First-principles data

Cu2O (Pn-3m), nearest-neighbor N_O–N_O pair, charge -1, D2d symmetry, local vibrational mode: the highest of 3, 2-fold degenerate | PBEsol at r²SCAN's lattice (remark: its lab check passed, but had no case like this) | harmonic wavenumber: 695 cm-1
Pb on Nb(100) in pseudomorphic registry | RPBE (remark: the same calculation in r2SCAN+rVV10 missed its lab check on wetting; a layer relaxed to another structure in this method) | energy per atom to add monolayer 3 from the unstrained bulk metal: 0.07 eV
gas-phase dissociative ionization e⁻ + Si(OH)(OtBu)3 → Si(OH)(OtBu)2⁺ + OtBu + 2 e⁻ | B2GP-PLYP-D3(BJ)//ωB97X-D3(BJ) (remark: not checked against measurements) | thermochemical threshold energy at 0 K: 11.09 eV
HfZrO4 (Pc), Mg on Hf's site, an ordered alloy, in its lowest form at each charge | HSE06 (remark: the supercell may bias an open shell's anisotropy; not checked against measurements) | lowest principal value of the elastic dipole (positive if it expands the crystal) (charge -1, Fermi level at the valence band top): -1.9 eV | middle principal value of the elastic dipole (positive if it expands the crystal) (charge -1, Fermi level at the valence band top): 2.7 eV | highest principal value of the elastic dipole (positive if it expands the crystal) (charge -1, Fermi level at the valence band top): 5.1 eV
monoclinic HfO2 (P21/c), Al on Hf's site next to a vacancy of O, in its lowest form at each charge | r²SCAN (remark: not checked against measurements) | relaxation volume (charge -1, Fermi level at the valence band top): -4.0 Å³ | relaxation volume (charge -1, Fermi level at the conduction band bottom): -4.9 Å³ | slope of the formation energy with tensile biaxial strain in the (001) plane (charge -1, Fermi level at the valence band top): 125 meV/% | slope of the formation energy with tensile strain under uniaxial stress along [100] (charge -1, Fermi level at the valence band top): -20 meV/%
zinc-blende GaAs (F-43m), O on As's site next to a vacancy of Ga, charge -1, spin 1/2, about Cs symmetry, nucleus: Ga with 4 As at 2.44 to 2.47 Å, 2.44 Å from the atom with the most spin, mean of 2 alike | DD-PBE0 on HSE06 geometries (remark: the isotropic part lacks core polarization) | isotropic ⁶⁹Ga hyperfine coupling a: -22.9 MHz | axial ⁶⁹Ga hyperfine coupling b (A∥ = a + 2b): 1.76 MHz
amorphous Si3N4 film surface with NH2 and NH site densities of 4.3 and 4.3 nm⁻², respectively, reaction N-H* + Ru(EtCp)2 → N-Ru(EtCp)* + EtCpH (Ru(EtCp)2 = bis(ethylcyclopentadienyl)ruthenium) at a full inhibitor layer of hexafluoroacetylacetone (enol) (bound by Hhfac + NH2* → C5HO2F6* + NH3; 1.7 per nm²), 1.16 nm² cell | r²SCAN+rVV10 (remark: one patch of a glass that a learned potential made; the slab has a lower form) | reacting H-C distance at the transition state: 1.26 Å | reacting Ru-N distance at the transition state: 2.19 Å | reacting N-H distance at the transition state: 1.43 Å | reacting Ru-C distance at the transition state (shortest of 5): 2.15 Å | reacting Ru-C distance at the transition state (longest of 5): 3.01 Å
Ni(CO)2⁻ + N2⁺ ion-pair channel of gas-phase Ni(CO)2(N2) under electron impact | ωB97M-V//ωB97X-D3(BJ) (remark: not checked against measurements; the double hybrid and the other functionals disagree) | thermochemical threshold energy at 0 K: 16.00 eV
aqueous cleavage of the Sn-O bond of Sn(OH)3-OIn(OH)2(H2O) (a cluster model of an oxide of In, Ga, Zn or Sn, such as IGZO or ITO) by HF, 3 further explicit waters, etchant at 1 mol/L, a path on which the metal first binds the new group | LC-ωPBE-D3(BJ)/SMD//B3LYP-D4 (remark: this method missed its lab check; the metal has fewer neighbors than in many solids, so may react far more easily than its film; the metal may hold too few waters; ωB97M-V's barriers on metals are below measured ones; forms with a further bridge, which can be much lower, were left out) | Gibbs energy barrier at 25 °C (largest rise from the reactants or any minimum reached first): 53.1 kJ/mol | log10 of the Eyring rate per bond in s⁻¹ (25 °C, 1 mol/L of etchant): 3.5
amorphous oxide of In and Zn in the atomic ratio 1:1, O atom (bonded to 3 In and 1 Zn; 3.51 Å from the defect) at interstitial H (charge -1; as a hydroxyl; nearest metals Zn at 2.3 Å, In at 2.5 Å, In at 2.6 Å, In at 2.8 Å and In at 2.8 Å) | r²SCAN (remark: not checked against measurements; a learned potential made the glass; metals trap two of the electrons, and in HSE06 such forms are almost never as stable as charge +1; includes a lasting rearrangement of the glass; without the cell's charged background, about 0.2 eV higher per unit of positive charge; with the core hole its sign may differ) | initial-state O 1s binding-energy shift (relative to its element's mean in the defect-free film): 0.04 eV | initial-state O 1s binding-energy shift (relative to the same atom without the defect): -0.07 eV
H-transfer step from adsorbed CH3C(N)CHO to the Cu(111) surface, CH3C(N)CHO* → CH3C(N)CO* + H* | r²SCAN+rVV10//rev-vdW-DF2 (remark: the same calculation in rev-vdW-DF2 missed its lab check) | activation barrier from the adsorbed reactant: 0.97 eV
dissociative electron ionisation of an isolated ZrCl(NH2)2 molecule into ZrCl(NH2)⁺, neutral NH2 and 2 outgoing electrons | ωB97M-V//ωB97X-D3(BJ) (remark: not checked against measurements) | thermochemical threshold energy at 0 K: 11.09 eV
gaseous OsOF3⁻, singlet, anion of: trifluorooxoosmium | B2GP-PLYP-D3(BJ)//ωB97X-D3(BJ) | electronic energy of the triplet relative to the singlet: 0.55 eV
the reaction MoCp(CO)2(NO)* → Mo(cyclo[CCHCHCHCH])(CO)2(NO)* + H* on Mo(321) | harmonic transition-state theory on r²SCAN+rVV10//rev-vdW-DF2 (remark: the same calculation in rev-vdW-DF2 missed its lab check on barriers; it probably has a faster way to split) | log10 of the forward rate constant in s⁻¹ (200 °C): 0.4 | log10 of the forward rate constant in s⁻¹ (300 °C): 2.5 | log10 of the forward rate constant in s⁻¹ (400 °C): 4.1 | log10 of the backward rate constant in s⁻¹ (300 °C, per site at unit coverages): -4.9 | log10 of the reaction probability per collision from the gas (300 °C): 0.0
a 5-layer stack of WS2 in AbA BcB CbC BaB AcA stacking, sites lettered from the bottom, anions in capitals | LDA (remark: not checked against measurements) | lattice constant (fixed at the lone layer's): 3.131 Å | electrostatic potential step (vacuum above minus below): -237.5 mV | out-of-plane 2D polarization (positive upward): -2.103 pC/m
fragmentation of an isolated SiH2(AsH3) molecule into SiH2⁻ and AsH3 upon electron attachment | ωB97M-V//ωB97X-D3(BJ) (remark: not checked against measurements) | thermochemical threshold energy at 0 K: -0.26 eV
Ti(CH3NCH2)(N(CH3)2)2Cp adsorbed on Si-terminated TiSi(210) (axes b < c < a) | r²SCAN+rVV10//rev-vdW-DF2 (remark: the same calculation in rev-vdW-DF2 missed its lab check; some starts fell apart, so it may be short-lived) | formation energy (against Ti(s), CH4(g), NH3(g) and H2(g)): 9.91 eV
amorphous multicomponent oxide with In, Ga and Zn cations in a mole ratio of 1:2:1, Ga atom (neighbours O at 1.79, 1.81 and 1.86 Å; nearest metal Ga at 2.78 Å; 1.91 Å from the defect) at an O vacancy (charge +1; the missing O was bonded to 2 Ga and 1 Zn; nearest metals Ga at 1.9 Å, Zn at 1.9 Å, Ga at 1.9 Å, Ga at 3.1 Å and Ga at 3.3 Å) | r²SCAN (remark: not checked against measurements; a learned potential made the glass; the structure isn't a minimum in HSE06; this method's Ga and In couplings were 30 to 70% too small in two measured radicals; the isotropic part lacks core polarization; this form is never the stable one in HSE06) | isotropic ⁶⁹Ga hyperfine coupling: 502 MHz | principal ⁶⁹Ga hyperfine value (smallest in size): 468 MHz | principal ⁶⁹Ga hyperfine value (middle in size): 471 MHz | principal ⁶⁹Ga hyperfine value (largest in size): 568 MHz
zinc-blende GaP (F-43m), La on Ga's site, neutral, 1e20 defects/cm³ | r²SCAN + T-matrix and Boltzmann transport (remark: this method missed its lab check; rough, as an atom is too loosely held to be harmonic) | reduction of the lattice thermal conductivity at 300 K: 73 % | added thermal resistivity at 300 K: 26 m K/kW
amorphous TiO2 with 4.1×10¹⁴ OH/cm², HfCl4 adsorbed on a full inhibitor layer of trimethoxy(propyl)silane (bound by Si(nPr)(OMe)3 + H* → SiC5H13O2* + CH4O; 2.0 per nm²), less one molecule per cell,, 1.46 nm² cell | HSE06-D3(BJ)//r²SCAN+rVV10 (remark: not checked against measurements; one patch of a glass that a learned potential made) | molecular adsorption energy (negative if bound): -2.09 eV
the aqueous cleavage of the Si-N bond of Si(NH2)2F-NHSiH3 (a cluster model of silicon nitride) by H2SO4, 3 further explicit waters, etchant at 1 mol/L, its parts already together, associative path | LC-ωPBE-D3(BJ)/SMD//B3LYP-D4 (remark: this method missed its lab check) | Gibbs energy of the reactant complex relative to the separated reactants (25 °C): -16.1 kJ/mol | Gibbs energy of the first transition state relative to the separated reactants (Si-O forms, 25 °C): -2.4 kJ/mol | Gibbs energy of the first intermediate relative to the separated reactants (adduct, 25 °C): -31.8 kJ/mol | Gibbs energy of the second intermediate relative to the separated reactants (adduct, 25 °C): -49.1 kJ/mol | Gibbs energy of the third intermediate relative to the separated reactants (adduct, 25 °C): -88.8 kJ/mol | Gibbs energy of the fourth transition state relative to the separated reactants (Si-O forms, 25 °C): -59.7 kJ/mol
a shorted capacitor of tetragonal (P4mm) BaTiO3 (001) between Cr(001) electrodes, 16 cation planes thick, ending in TiO2 below and BaO above, bcc Cr strained to fit the film, single domain, polarized away from the top interface, reached by spontaneous reversal from the opposite polarity | PBEsol with a finer k-mesh on r²SCAN+rVV10 geometries (remark: the same calculation in HSE06 missed its lab check; carriers spilled into the film in r2SCAN+rVV10, so barriers and fields reflect a pinned band edge, not the interface) | electron barrier (interface that the polarization points away from): -0.51 eV | electron barrier (interface that the polarization points toward): 0.10 eV | hole barrier (interface that the polarization points away from): 2.35 eV | hole barrier (interface that the polarization points toward): 1.74 eV
breaking of the Si-N bond by H2F3⁻(aq) in SiN_x modeled as the cluster SiF3-N(SiH3)2, 3 further explicit waters, etchant at 1 mol/L, associative path | B3LYP-D4/C-PCM (remark: this method missed its lab check; ωB97M-V's Si-N barriers are far below those from measured etch rates) | Gibbs energy rise at 25 °C (between the two points that set ωB97M-V's barrier): 39.3 kJ/mol
interstitial H near the interface of SiO2 on Si(111), 2.0 Å into the amorphous SiO2 from interface 2, bonded to 1 O at charge +1, bonded to 1 H at charge -1 | TASK (remark: one site in one model; shallow levels aren't counted; the defect moves or rebonds away from this site) | stable charge with the Fermi level at the VBM of Si: 1 e | stable charge with the Fermi level at the CBM of Si: -1 e